| crystal | space group | case | method | remark | low-field Hall coefficient R0 for H ∥ a at T = 295 K [×10⁻¹⁰ m³/C] | RH (ordinary, B → 0, B ∥ c, T = 295 K, negative if electron-like) [×10⁻¹⁰ m³/C] | directional mean of the ordinary Hall coefficient for ωcτ ≪ 1 at 295 K (RH < 0 for electrons) [×10⁻¹⁰ m³/C] |
|---|---|---|---|---|---|---|---|
| intermetallic Lu5Pb3 | No. 193 | r2SCAN-optimized geometry | r2SCAN + Boltzmann transport with a constant relaxation time | this method missed its lab check on Hall coefficients for a constant mean free path | -18.5 | 1.48 | -11.8 |